compound & space group & system & method & surface energy σ [J/m^2] \\
\hline
rhombohedral Al4PdSi & No. 166 & (10-11) facet & r²SCAN & 1.1 \\
raspite (lead tungstate) & No. 14 & (0 0 1) facet & r²SCAN & 0.2 \\
hexagonal CoMgOS & No. 186 & (10-10) facet & r2SCAN+rVV10 & 0.8 \\
orthorhombic Ag5Pd3 & No. 65 & (0 1 0) facet & r²SCAN & 1.3 \\